r2SCAN run on cubic LiNbPd2 [Fm-3m] finished: width of the hyperbolic range of photon energy = 0.00 eV, chroma C* = 5, lightness L* = 77, redness a* = -3, yellowness b* = 5, least plasma energy over polarisations = 4.59 eV